Computed values

| crystal | space group | case | method | remark | magnetization M [μ_B/atom] |
|---|---|---|---|---|---|
| RhMgF₆ | R3̄ | - | r²SCAN | - | 0.12 |
| CrVB₄ | Pmmm | - | TM | - | 0.19 |
| NaMoAl2F6 | Fm-3m | - | MVS | - | 0.30 |
| AuAg₂MnS₄ | I4̄2m | under biaxial strain of -0.5% in the (001) plane | HSE | - | 0.25 |
| B2 ZrCo | Pm3̄m | - | AM05 | not the ground state | 0.16 |
| GaMnInF₆ | P312 | - | mTASK | - | 0.56 |
| InAlMn | Imma | - | GGA-PBEsol | not the ground state | 0.48 |
| Pt₁₀WCr | I4/mmm | - | r²SCAN | doubtful | 0.24 |
| Pd₂Fe₂Cr | I4/mmm | under 1.5 GPa | r²SCAN | doubtful | 0.60 |
| Ru₂BaKO₆ | Pmmm | in the unit cell of KBaTi₂O₆ | GGA-PBEsol | - | 0.26 |
| FeCo3B2 | Fmm2 | - | r²SCAN | - | 1.10 |
| FeCa₂O₂F₂ | I4/mmm | - | LDA+U | - | 0.57 |
| NiCo₃ | P6̄m2 | - | GGA-PBEsol | - | 1.36 |
| Au₅Ti | Cmmm | under 10 GPa | GGA-PBEsol | - | 0.10 |
| PdFe₄Cr | F4̄3m | - | r2SCAN+SOC | - | 2.56 |
| AgTi | Pmma | under biaxial strain of -2.4% in the (010) plane | LDA | - | 0.34 |
| Co2Si | Fm-3m | - | WC | doubtful | 0.11 |
| ZnVBaF₆ | P312 | - | ωB97X | - | 0.33 |
| FeCoB2 | Imm2 | on the lattice of FeRuB2 | HSE | - | 0.75 |
| NiLi7 | Fm-3m | on the lattice of NiAg7 | HISS | - | 0.11 |
| Co₂NbMg | P4/mmm | - | r2SCAN+SOC | - | 0.36 |
| corundum-type V₂O₃ | R3̄c | under biaxial strain of -3.6% in the (101̄0) plane | GGA-PBEsol | - | 0.42 |
| Pd₄Fe₅Cr | Cmmm | - | GGA-PBEsol | doubtful | 1.08 |
| CoAg₂Sr₂O₂S₂ | I4/mmm | - | PBEsol+SOC | - | 0.25 |